Formula; Space group; Case; Functional; Calculated band gap [eV]; lab value
α-cristobalite GeO2; P41212; (001) surface, 10.8 Å film; PBEsol; 2.1; bulk GeO2 (amorphous): optical gap = 5.6 eV (absorption edge, fused glass)
beta-HfNBr; -; atomically thin sheet, 3-layer slab; HSEsol; 2.8; -